Computed values

With PBE, we obtain for Ca1 O6 Sr1 Ti2 (space group No. 63) (+2% biaxial strain in the (001) plane) an E(ε) − E(0) of 8.857 meV per atom and an avg. in-plane stress (+ = tension) of 6.126 GPa.